Computed values

At the PBE level, orthorhombic CoAuGeSi in Pmn21, No. 31 shows a N(E) within ~0.2 eV of EF of 0.379 states/eV per atom. At the PBE+D3(BJ) level, tetragonal ZnSnSb2 (zinc tin antimonide) in P-4m2, No. 115 shows a N(E) within ~0.2 eV of EF of 0.301 states/eV per atom and an average Fermi velocity of 6.046 10⁵ m/s. At the LDA level, the (110) facet of B2 rhodium aluminide (10.6 Å thick film) shows a N(E) within ~0.2 eV of EF of 0.375 states/eV per atom. According to LDA, monoclinic Co3Pd4 in C2/m, No. 12 has a N(E) within ~0.2 eV of EF of 1.060 states/eV per atom, a spin polarisation of the electronic states near the Fermi level of -69.61 % and a maximum atom-resolved spin moment of 1.831 μB. According to PBE, the (110) surface of fluorite-type PtAl2 in Fm-3m (12.5 Å film) has a N(E) within ~0.2 eV of EF of 0.427 states/eV per atom. At the PBEsol level, the (110) surface of K in Im-3m (14.9 Å film) shows a N(E) within ~0.2 eV of EF of 0.903 states/eV per atom. According to r2SCAN, the (110) facet of monoclinic Bi2Pd (8.2 Å thick film) has a N(E) within ~0.2 eV of EF of 0.440 states/eV per atom. At the PBEsol level, cubic MnFe2Si in Fm-3m, No. 225 shows a N(E) within ~0.2 eV of EF of 0.992 states/eV per atom, a spin polarisation of the electronic states near the Fermi level of 98.18 % and a maximum atom-resolved spin moment of 2.389 μB. According to PBE, the (100) facet of tetragonal Hf3Ge2 in P4/mbm, No. 127 (10.7 Å thick film) has a N(E) within ~0.2 eV of EF of 0.794 states/eV per atom. According to optB88-vdW, a slab model of the (001) surface of AuSn4 (t ≈ 10 Å, outermost Sn atoms replaced with Sb) (remark: doubtful) has a N(E) within ~0.2 eV of EF of 0.339 states/eV per atom. At the PBE level, the (010) facet of orthorhombic TiSi (titanium monosilicide) in Cmmm, No. 65 (10.5 Å thick film) shows a N(E) within ~0.2 eV of EF of 0.721 states/eV per atom. According to rev-vdW-DF2, VCo3 in I4/mmm has a N(E) within ~0.2 eV of EF of 1.157 states/eV per atom, an average Fermi velocity of 2.313 10⁵ m/s, a spin polarisation of the electronic states near the Fermi level of -17.35 % and a maximum atom-resolved spin moment of 0.906 μB.